Calculated properties

## substrate-free HfO₂ film 6 cation layers thick, cut parallel to the (110) plane of the tetragonal P42/nmc crystal, indexed with a = 3.6 Å, b = 3.6 Å, c = 5.2 Å, coverage of 1 NH₃ per 26 Å² on each surface
HSE06 on r2SCAN+rVV10 geometries results
remark: not checked against measurements; the film left that phase as it relaxed, and what it became depends on the search; sensitive to the arrangement of H; the k-mesh can miss a band edge
mean IE of the two faces: 6.66 eV
χ (mean of both faces): 1.39 eV
computed electronic band gap (counting any surface states): 5.28 eV